LaY2Ga (P4/mmm) by DFT (r2SCAN) -> largest atomic moment 0.35 μB, magnetisation 0.00 T, size of the spin polarisation at Fermi level 0.00 %, lead of parallel spins over the best other order -37 meV per magnetic atom
monoclinic As2S3 (arsenious sulfide) (C2, no. 5), (510) slab by r²SCAN+rVV10 -> surface energy 0.29 J/m2